{"compound": "TiNb2SiC4", "space_group": "#156", "system": "uniaxial [11-20] strain of +0.8%", "method": "GGA-PBEsol", "volume [Å³ per atom]": 12.7}
{"compound": "ordered In0.2Al0.8P", "space_group": "#160", "method": "r²SCAN", "volume [Å³ per atom]": 21.5}
{"compound": "TaCo2As2", "space_group": "P-3m1", "method": "MS0", "volume [Å³ per atom]": 14.4}
{"compound": "Mg2Cd2STe3", "space_group": "#38", "method": "PET-MAD-S 1.6 (machine-learned potential)", "volume [Å³ per atom]": 31.5}
{"compound": "IrRuTiMg", "space_group": "#216", "method": "GGA-PBEsol", "volume [Å³ per atom]": 14.3}
{"compound": "Ga2Cu2La", "space_group": "#139", "method": "HSE", "volume [Å³ per atom]": 18.7}
{"compound": "CsCd2", "space_group": "Imma", "method": "PET-OMat-S (machine-learned potential)", "volume [Å³ per atom]": 40.1}
{"compound": "In3Sb2", "space_group": "#164", "method": "r²SCAN", "volume [Å³ per atom]": 31.0}